{"compound": "PtPdSb2", "space_group": "P-3m1, No. 164", "system": "neutral antisite Pd on the Sb sublattice, 36-atom cell, from the pure elements", "method": "WC", "remark": "doubtful: it includes the strain energy of another functional's geometry", "E_form [eV]": 0.99}
{"compound": "Sn2CsBr5", "space_group": "Fmmm, No. 69", "system": "neutral interstitial Br, 32-atom cell, from the pure elements", "method": "r2SCAN-L", "remark": "doubtful: it includes the strain energy of another functional's geometry", "E_form [eV]": 0.90}
{"compound": "Y4SiPTe2", "space_group": "P2/m", "system": "neutral Y vacancy (next to 2 P, 1 Si and 3 Te), 32-atom cell, from the pure elements", "method": "r²SCAN", "E_form [eV]": 3.59}
{"compound": "HgZn3SSe3", "space_group": "P1", "system": "neutral S-on-Se antisite (next to 1 Hg and 3 Zn), 32-atom cell, from the pure elements", "method": "HSE", "E_form [eV]": -0.05}
{"compound": "Sn2Ni3Sc2", "space_group": "R3m, No. 160", "system": "neutral Sc monovacancy (13-fold site), 28-atom cell, from the pure elements", "method": "LDA", "remark": "doubtful: it includes the strain energy of another functional's geometry", "E_form [eV]": 3.93}
{"compound": "AlMo14W", "space_group": "P4/mmm, No. 123", "system": "neutral interstitial O, 32-atom cell, from the pure elements", "method": "vdW-DF-C09", "remark": "doubtful: it includes the strain energy of another functional's geometry", "E_form [eV]": -2.14}
{"compound": "AlIn2PSb2", "space_group": "P3m1, No. 156", "system": "neutral antisite Al on the In sublattice (site 4 of 4), 48-atom cell, from the pure elements", "method": "HSE", "remark": "doubtful: it includes the strain energy of another functional's geometry", "E_form [eV]": -0.44}
{"compound": "InNi4Ca2Si3", "space_group": "P-4m2, No. 115", "system": "neutral Si monovacancy (4-fold site), 30-atom cell, from the pure elements", "method": "GGA-PBEsol", "E_form [eV]": 1.61}
{"compound": "Zn4Mg3S7", "space_group": "Cm, No. 8", "system": "neutral interstitial F, 42-atom cell, from the pure elements", "method": "PET-MAD-S 1.6 (machine-learned potential)", "E_form [eV]": -3.04}
{"compound": "ZnCd6S4Se3", "space_group": "R3m, No. 160", "system": "neutral Se monovacancy (site 3 of 3), 42-atom cell, from the pure elements", "method": "rVV10", "remark": "doubtful: it includes the strain energy of another functional's geometry", "E_form [eV]": 1.69}
{"compound": "Ti3Rh2NiGaAl2", "space_group": "Amm2", "system": "neutral Ti vacancy (site 2 of 2), 27-atom cell, from the pure elements", "method": "HSE", "remark": "doubtful: it includes the strain energy of another functional's geometry", "E_form [eV]": 3.63}
{"compound": "FeMnCaGe2", "space_group": "I-4m2, No. 119", "system": "neutral antisite Ge on the Fe sublattice, 25-atom cell, from the pure elements", "method": "SevenNet-l3i5 (machine-learned potential)", "E_form [eV]": 0.70}